DFT results

Rb2Co(H2P2O7)2·2H2O (P-1, triclinic) by r2SCAN+U → C45 0.9 GPa, C46 1.1 GPa, C56 1.3 GPa